Simulation summary

| Compound | Symmetry | System | Method | Remark | Result |
|---|---|---|---|---|---|
| BaSrAl4S4Se4 | C222 | - | PBEsol | - | cell volume per atom 25.6 Å3/atom |
| CdO | P63/mmc | (0001) surface, 9.5 Å film | r2SCAN+D4+SOC | - | CBM depth below vacuum 4.68 eV |
| In4TeS3 | Fmm2 | - | r2SCAN | doubtful: the gap is so narrow that the bands may be inverted | electron band mass 0.39 m₀ |
| TiCoGa2 | Cmcm | - | PBEsol | - | cell volume per atom 13.9 Å3/atom |
| ScNi4Pt | Cmmm | - | vdW-DF-cx | doubtful: it includes the strain energy of another functional's geometry | formation energy from the elements -0.35 eV per atom |
| MgCd2ZnO4 | C2/m | - | r2SCAN+rVV10 | doubtful | harmonic mean of the directional hole effective masses 0.902 m₀ |
| Au7AgIn6Sn2 | Pmm2 | point defect Zn_{Sn} (next to 2 Ag and 5 Au), 1 out of 4 | SevenNet-l3i5 (machine-learned potential) | - | substitution energy -0.11 eV |
| CrPt5 | P4/mmm | (110) facet, t_film = 3.8 Å | PBEsol+DMFT | - | maximum long-time d-shell magnetic moment in the paramagnetic phase 2.093 Bohr magnetons; maximum equal-time d-shell moment 2.828 Bohr magnetons; quasiparticle mass enhancement 1.749 |
| Sr2CuNi3Sb4 | C222 | point defect Co_{Ni} (5-fold site), 1 out of 9 | HISS | - | density of electronic states g(E) within roughly 0.4 eV on either side of the Fermi level 0.366 states/eV per atom |
| La2Pd3Ge5 | C2/c | neutral point defect Ge_{i}, 40-atom supercell | r2SCAN | - | largest host-atom relaxation distance 0.522 Å |
| AuCoS2 | P2/c | (010) facet, t_film = 13.2 Å | PBEsol | - | surface energy σ 0.70 J/m² |
| YFe2Ge2 | I4/mmm | (100) surface, 5.9 Å film | PBEsol | - | density of electronic states g(E) within roughly 0.2 eV on either side of the Fermi level 0.786 states/eV per atom; spin polarization near the Fermi level -17.70 %; largest on-site spin moment 1.888 Bohr magnetons |
| BiSb3Ge2O10 | P1 | - | r2SCAN | doubtful | electron band mass 0.70 m₀ |
| CaYPt4In2 | P-6m2 | (11-20) facet, t_film = 6.8 Å | HSE06 | doubtful | density of electronic states g(E) within roughly 0.2 eV on either side of the Fermi level 0.318 states/eV per atom |
| In2AlN2As | Imm2 | neutral point defect V_{Al}, 30 atoms per supercell, pure elements as reference | LDA | doubtful: it includes the strain energy of another functional's geometry | ΔE_f 4.36 eV |
| BaPbHgO2Br2 | Cm | - | PBEsol | - | bulk elastic modulus 35 GPa |